Simulation summary

Measurements on Bi2Te3 (R-3m) find a highest zone-centre phonon of 134 cm⁻¹ (single crystal, 298 K, A1g Raman mode, bulk, Raman spectroscopy). At the DFT-PBEsol level, Bi2Te3 (R-3c) (remark: without LO-TO splitting) shows a highest Γ-point phonon frequency of 125 cm-1. According to SevenNet-0 (machine-learned potential), NiCuSn4 (P4/mmm, tetragonal) has an E_f of -0.10 eV atom⁻¹. According to N12, Cd2Hg3STe4 (Cm, monoclinic) (-2.4% strain along [010], no Poisson relaxation) has a lowest Γ-point phonon frequency excluding acoustic modes (imaginary reported as negative) of 19.87 cm-1. According to DFT-r2SCAN, NaInSe2 (P-3m1, trigonal) has a calculated band gap of 1.64 eV. At the DFT (LDA) level, KNaMgZnP2 (Pmm2, orthorhombic) shows a mixing enthalpy with respect to P4mm KNaMg2P2 and P4mm KNaZn2P2 of -2.632 meV per atom. At the DFT-PBEsol level, Ta3Ti3Ge2Si (P-62m) (remark: without LO-TO splitting) shows a highest Γ-point phonon frequency of 497 cm-1. At the DFT-r2SCAN level, Li2CdSiSe2STe (Cm, monoclinic) ((001) in-plane biaxial strain of +2.4%, no out-of-plane cell relaxation) shows a strain energy Es of 7.693 meV per atom and a ⟨σ∥⟩ (tension positive) of 1.993 GPa. At the TM level, AuPd2Zn (I4/mmm) shows a density of states within about 0.2 eV of the Fermi energy of 0.291 states/eV per atom and an average Fermi velocity of 8.152 10⁵ m/s. At the AM05 level, Zr3HfSi4 (Pm, monoclinic) (remark: doubtful: it includes the strain energy of another functional's geometry) shows an E_f of -1.02 eV atom⁻¹. According to SG4, Mo3Sb (Pm-3n, cubic) has a density of states within about 0.2 eV of the Fermi energy of 0.594 states/eV per atom. According to DFT-r2SCAN, SrFeRhP2 (I-4m2) has a density of states within about 0.4 eV of the Fermi energy of 0.397 states/eV per atom and a highest Γ-point phonon frequency of the simulation cell of 431.7 cm-1. According to DFT (LDA), Y2SH4 (R-3m, rhombohedral) has an average volume per atom of 11.2 Å³ per atom. According to r²SCAN+D3(BJ), GePTe3 (R-3, rhombohedral) (under biaxial strain of +1.5% in the (0001) plane) (remark: doubtful: it relaxed to a cell whose proportions differ from the given one's by over 8%; without LO-TO splitting) has a highest Γ-point phonon frequency of 295 cm-1. According to DFT-r2SCAN, Ba2V2Se2OF2 (I4/mmm, tetragonal) (uniaxially strained by +1.5% along [100]) (remark: not the ground state) has an average volume per atom of 19.5 Å³ per atom. At the DFT-r2SCAN level, SrLaPSe (R3m, rhombohedral) ((0001) in-plane biaxial strain of +1.6%, no out-of-plane cell relaxation) shows a calculated direct gap Eg,dir of 1.639 eV. At the optPBE-vdW level, BaRhAsO6 (P312) shows a net spin moment of 0.22 μB/atom.